Computed values

[PBEsol] WTiN (I41md, tetragonal): elastic stiffness constant C33 = 352.6 GPa, elastic stiffness constant C44 = 114.0 GPa, intraband plasma frequency ω_p (isotropic average) = 3.582 eV, Drude plasma frequency for light polarized in the basal plane = 3.798 eV, Drude plasma frequency for light polarized along c = 3.104 eV, product of resistivity and electron mean free path, averaged over directions = 12.86 10⁻¹⁶ Ω m²
[PBEsol] L10 CuNi: elastic stiffness constant C33 = 259.6 GPa, elastic stiffness constant C44 = 115.6 GPa, Hill-averaged Poisson ratio = 0.338, isotropic aggregate V_P = 5.670 km/s, S-wave velocity of the polycrystalline material = 2.804 km/s, θ_D from the mean sound velocity = 424.7 K
[PBEsol] TiTaNbC3 (I4mm): elastic stiffness constant C33 = 683.7 GPa, elastic stiffness constant C44 = 188.0 GPa, intraband plasma frequency ω_p (isotropic average) = 6.465 eV, Drude plasma frequency for light polarized in the basal plane = 6.446 eV, Drude plasma frequency for light polarized along c = 6.503 eV, product of resistivity and electron mean free path, averaged over directions = 8.752 10⁻¹⁶ Ω m²
[PBEsol] calcite LuBO3 (R-3c): elastic stiffness constant C33 = 171.7 GPa, elastic stiffness constant C44 = 69.28 GPa, Hill-averaged Poisson ratio = 0.314, isotropic aggregate V_P = 5.939 km/s, S-wave velocity of the polycrystalline material = 3.093 km/s, θ_D from the mean sound velocity = 460.0 K